Formula & Functional & Shortest Ru-Ru contact [angstrom] \\
\hline
the (30-34)[1-210] symmetric tilt grain boundary in hcp Ru & r2SCAN & 2.28 \\